Computed values

one-shot HSE06 on r2SCAN+rVV10 orbitals and geometries gives a freestanding (111)-oriented Hf0.5Zr0.5O2 thin film 6 cation layers thick, cut from the ferroelectric orthorhombic Pca2_1 phase (polar c axis, layer-by-layer Hf/Zr ordering, no adsorbates) (remark: not checked against measurements) a parent bulk phase energy with the monoclinic (P21/c) bulk set to zero of 66.1 meV per cation.

PBEsol on r2SCAN+rVV10 geometries gives a free-standing (111) film of 5 cation layers cut from polar orthorhombic (Pca21) HfO2 (polar axis c, with 1 × (3 O replaced by 2 N) on each face per 45 Å² cell) (remark: not checked against measurements) a parent bulk phase energy with the monoclinic (P21/c) bulk set to zero of 60.0 meV per cation and a vacuum level difference between the polar faces (positive minus negative) of -0.69 eV.

HSE06 on r2SCAN+rVV10 geometries gives a freestanding (001)-oriented ZrO2 thin film 4 cation layers thick, cut from the ferroelectric orthorhombic Pca2_1 phase (polar along c, 1×2 lateral cell, O²⁻ excess on the positive face and equal deficit on the negative face, each 1 per 53 Å²) (remark: not checked against measurements) a parent bulk phase energy with the monoclinic (P21/c) bulk set to zero of 62.7 meV per cation.